[r2SCAN] Sr2HfO4 (Pbca, orthorhombic): formation energy = -3.4 eV/atom
[r2SCAN] Fe4Ga11Ge (P2/m, monoclinic): formation energy = -0.1 eV/atom
[r2SCAN+rVV10] HgGa2 (P-3m1, trigonal): formation energy = 0.1 eV/atom
[HSEsol] SnTa2MoSe3S3 (P6_3, hexagonal): formation energy = -1.0 eV/atom
[r2SCAN] In4Al3P7 (Imm2): formation energy = -0.5 eV/atom
[r2SCAN+rVV10] RbKPt (Pnma, orthorhombic): formation energy = 0.0 eV/atom
[r2SCAN] PbGdFeTiO6 (P2_1, monoclinic): formation energy = -2.6 eV/atom
[r2SCAN] Ti2RhIr3Zn2 (Pn-3m, cubic): formation energy = -0.8 eV/atom
[r2SCAN+rVV10] Na2CuAsS4 (Pc, monoclinic): formation energy = -0.7 eV/atom
[r2SCAN] Cr2Al4SiB2 (Cmmm, orthorhombic): formation energy = -0.1 eV/atom
[HSEsol] Rb4LiSn8TeI3Cl16 (P1, triclinic): formation energy = -1.2 eV/atom
[r2SCAN] GaGe (P-3m1, trigonal): formation energy = 0.2 eV/atom
[r2SCAN] InTaBr3 (R-3, rhombohedral): formation energy = -0.9 eV/atom
[r2SCAN] Pb3O2(SO4) (P21/m): formation energy = -1.5 eV/atom; vs measured: formation enthalpy = -334.4 kcal/mol, or -1.45 eV/atom (298 K)
[r2SCAN] ZnPd3O7 (R-3, rhombohedral): formation energy = -0.7 eV/atom
[r2SCAN+rVV10] Rb2ZnBr4 (rubidium tetrabromozincate) (P2_1/m, monoclinic): formation energy = -1.6 eV/atom
[r2SCAN+rVV10] Dy5S7 (C2/m, monoclinic): formation energy = -2.4 eV/atom
[r2SCAN] Mn3Al2Si4 (C2, monoclinic): formation energy = -0.2 eV/atom
[r2SCAN+rVV10] Mg7Sn2Sb2 (Fd-3m): formation energy = -0.3 eV/atom
[r2SCAN+U] CuPd4O5 (Ama2, orthorhombic): formation energy = -0.7 eV/atom
[r2SCAN] NaLu6Bi2MgTe6 (P3m1, trigonal): formation energy = -1.2 eV/atom
[r2SCAN] Be10O7N2 (P3m1): formation energy = -2.5 eV/atom
[r2SCAN] UOs2 (Fd-3m, cubic): formation energy = -0.1 eV/atom
[r2SCAN+rVV10] PbGe4Te5 (R3m, rhombohedral): formation energy = -0.1 eV/atom
[r2SCAN] ScGeTe3 (R-3, rhombohedral): formation energy = -0.8 eV/atom
[r2SCAN+U] Na2UF6 (P-3): formation energy = -3.6 eV/atom
[r2SCAN] Zr2Mo3Ge4 (P2_1/c, monoclinic): formation energy = -0.5 eV/atom
[r2SCAN+rVV10] Mg3HgTe4 (P-43m, cubic): formation energy = -0.8 eV/atom
[r2SCAN] Ti4Nb3C2N5 (R-3m, rhombohedral): formation energy = -1.4 eV/atom
[rev-vdW-DF2] Cu4Te3 (R-3m, rhombohedral): formation energy = 0.0 eV/atom
[r2SCAN] MnFe3 (Fm-3m, cubic): formation energy = 0.1 eV/atom
[r2SCAN] TiV2O7 (Pa-3, cubic): formation energy = -2.8 eV/atom